Simulation summary

Within rev-vdW-DF2, Li7Sn2 (Cmmm) (+1% uniaxial deformation along [010]) is found to have a near-Fermi-level density of states (DOS, window half-width ≈ 0.4 eV) of 0.177 states/eV per atom, an elastic strain energy of 0.297 meV/atom and an axial stress under uniaxial loading (tensile positive) of 0.564 GPa. rocksalt CHf (-3% equibiaxial strain in (110)) was studied in MACE-MPA-0 (machine-learned potential), where its elastic strain energy equals 47.45 meV/atom and its average in-plane stress (tensile positive) equals -20.93 GPa.